Q: What does DFT-r2SCAN give for the tetragonal UCoGa₅ (001) surface [P4/mmm]?
A: The CH₃ adsorption energy (r2SCAN) is 0.83 eV.